At the OFR2 level, Sc3Sb2S (space group P-3m1) shows a density of states within about 0.2 eV of the Fermi level of 0.336 states/eV per atom.
At the r2SCAN level, CdScLaMg (space group F-43m) shows a density of states within about 0.2 eV of the Fermi level of 1.122 states/eV per atom and a mean Fermi velocity of 2.671 10⁵ m/s.
At the r2SCAN level, IrRhZnGa (space group F-43m) (+3% biaxial strain in the (110) plane, other dimensions held) shows a density of states within about 0.2 eV of the Fermi level of 0.258 states/eV per atom, a mean Fermi velocity of 8.859 10⁵ m/s, an energy relative to the unstrained cell of 35.61 meV/atom and a mean in-plane stress, positive in tension of 12.96 GPa.
According to HISS, Ga6LaSi (space group P4/mmm) (remark: doubtful) has a density of states within about 0.2 eV of the Fermi level of 0.287 states/eV per atom.